formula	space group	system	functional	remark	surface energy σ [J m-2]	measured
WGeSi	#123	(110) surface, 4.6-Å-thick slab	DFT-PBEsol	-	2.1	-
CoNiGeSi	#31	(010) surface, 15.8-Å-thick slab	DFT-PBE	doubtful: it includes the strain energy of another functional's geometry	2.0	-
B1 MgO	-	(001) surface, 10.5-Å-thick slab	DFT (LDA)	-	1.3	surface energy 1.15 J/m² ((001) face, extrapolated to 0 K)
AlGaO3	R3c	(11-20) surface, 7.3 Å film	WC	doubtful: it includes the strain energy of another functional's geometry	1.9	-